| Compound | Space group | Case | Functional | Remark | Substitution energy [eV] |
|---|---|---|---|---|---|
| Ga3In4P6As | Cm, monoclinic | carbon atom occupying a phosphorus lattice site (site 5 of 6), 1 in 12 | DFT (PBE) | doubtful: it includes the strain energy of another functional's geometry | 3.2 |
| ordered Ge0.125Si0.875 | R3m, rhombohedral | antimony atom occupying a germanium lattice site, 1 in 4 | SevenNet-0 (machine-learned potential) | - | 0.5 |
| GeSi2N4 | R3m, rhombohedral | aluminum atom occupying a germanium lattice site (4-fold site), 1 in 4 | PET-OMAD-S (machine-learned potential) | - | -0.9 |
| Na3AsSe3 | P2_13, cubic | sulfur atom occupying a selenium lattice site, 1 in 12 | SevenNet-l3i5 (machine-learned potential) | - | -0.1 |
| Al2BAs3 | P3m1 | Si substituting for As (next to 1 B), 1 in 12 | PET-MAD-S 1.6 (machine-learned potential) | - | 1.8 |
| Re2Na2AsP | P4mm, tetragonal | selenium atom occupying a phosphorus lattice site, under +3% of biaxial strain in the (001) plane, 1 in 4 | DFT-LDA | doubtful: it includes the strain energy of another functional's geometry | 0.5 |
| PtTiSe2Te2 | - | bismuth atom occupying a tellurium lattice site (next to 3 Ti) in a sheet, 1 in 8 | rev-vdW-DF2 | doubtful: it includes the strain energy of another functional's geometry | 0.9 |
| HfTi3CN3 | R3m, rhombohedral | molybdenum atom occupying a titanium lattice site (site 1 of 3), under +4.5% of biaxial strain in the (0001) plane, 1 in 12 | DFT (PBEsol) | - | 2.7 |
| FeSb | Cmcm | Si substituting for Sb, 1 in 16 | DFT (PBEsol) | - | 0.0 |
| zinc-blende InP | - | gallium atom occupying an indium lattice site, 1 in 16 | PET-OMAD-S (machine-learned potential) | - | -0.3 |
| ordered Ge0.5Si0.5C | P-6m2, hexagonal | aluminum atom occupying a germanium lattice site, 1 in 9 | rev-vdW-DF2 | - | 0.2 |
| CuPt-ordered In0.5Al0.5P | R3m, rhombohedral | germanium atom occupying a phosphorus lattice site (next to 3 Al and 1 In), 1 in 14 | r2SCAN meta-GGA | doubtful: it includes the strain energy of another functional's geometry | 2.2 |